DFT results

With TASK on r2SCAN geometries, we obtain for InGaZnO4 (R3m) with Ta on 11.1% of the Ga sites (1.4×10²¹ cm⁻³) (crystal with Ga and Zn in separate layers, periodic array of neutral dopants, at the undoped r2SCAN lattice, site symmetry m, no spin-orbit coupling) (remark: not checked against measurements; another form is close in energy, and other methods may prefer it) a mean energy of the lowest Ta d level in the conduction band (above the valence band edge) of 4.50 eV, a bottom of the lowest Ta d level in the conduction band (above the valence band edge) of 4.33 eV, a top of the lowest Ta d level in the conduction band (above the valence band edge) of 4.55 eV, a filling of the lowest Ta d level in the conduction band of 1 % and a share on Ta of the lowest Ta d level in the conduction band of 66 %.